Calculated properties

compound, symmetry, case, functional, remark, work function [eV]
Ba4SnP (101), P4/mmm, 18.2 Å film, SCAN+rVV10, -, 1.9
TaSn2S6, C2/m, "atomically thin sheet, 2 layers", DFT-PBEsol, -, 5.6
Pt6Cu5Sb, -, "(001) slab, about 12 Å thick (on the ordered crystal's own axes), with Ag for the outermost Cu", DFT-HSE06, -, 4.8
BaPdGe (001), P213, 6.7 Å film, DFT-PBEsol, -, 3.2
RhSn2, Fm-3m, "(110) surface, 11.2 Å film", DFT-r2SCAN, -, 4.5
Ru3PtNi2, Pmma, "(100) surface, 3.7 Å film", HSEsol, -, 5.1
Ag4Cu (100), I4/m, 9.5 Å film, DFT-PBEsol, -, 4.2
YPd2Sb (11-20), P63/mmc, 11.3 Å film, vdW-DF2, -, 4.4
InTeS (001), Cmcm, 14.2 Å film, DFT (LDA), -, 5.0
V2Co2Zn, P4/mbm, "(101) surface, 9.9 Å film", BEEF-vdW, -, 4.2
EuCuGa3 (100), I4mm, 8.4 Å film, DFT-PBEsol, not the ground state, 3.9
Sc3AuAl2, -, "(110) slab, about 10 Å thick, with Zn for the outermost Al", HISS+SOC, doubtful: this k-mesh is coarse for a metal, 3.8
TiV3C2P2 (11-20), P3m1, 6.1 Å film, HSEsol, -, 4.6
MgAg2Cu, -, "(100) slab, about 10 Å thick ({110} on the underlying tetragonal axes)", DFT-HSE06, "doubtful: the k-mesh, or the interpolation on it, may be too coarse", 3.9
WV3Se8, Cm, "sheet, 2 layers", r2SCAN+rVV10, -, 5.6
La5Ga4Al (101), P4/mmm, 10.9 Å film, r2SCAN+SOC, -, 3.2